Within DFT (PBEsol), tetragonal InGa₃P₂Sb₂ [I-4m2, tetragonal] is found to have an energy relative to the Cmm2 order of 12.76 meV/atom.
tetragonal Cu₃VSe₂Te₂ [I-4m2, tetragonal] was studied in DFT-LDA (remark: doubtful: it includes the strain energy of another functional's geometry), where its energy relative to the Cmm2 order equals 4.473 meV/atom.